First-principles data

NH2NH adsorbed on Rh(111) precovered with 1.3 acac per nm², 1.57 nm² cell, acac: acetylacetonate
functional: RPBE//rev-vdW-DF2
remark: the same calculation in rev-vdW-DF2 missed its lab check on clean surfaces; the clean surface's cell may differ in width
weakening of adsorption relative to the clean surface (positive if weaker): -0.04 eV